Simulation summary

wurtzite gallium nitride (P6_3mc), P–Fe complex (P_{N}–Fe_{Ga}), charge -1, spin 2, about Cs symmetry, nucleus: Ga with 4 N at 1.91 to 1.96 Å, 3.14 Å from the atom with the most spin, mean of 2 alike
functional: PBEsol on HSE06 geometries
remark: the isotropic part lacks core polarization
A_iso(⁶⁹Ga): 19.7 MHz
dipolar hyperfine coupling T(⁶⁹Ga) (A∥ = A_iso + 2T): 0.96 MHz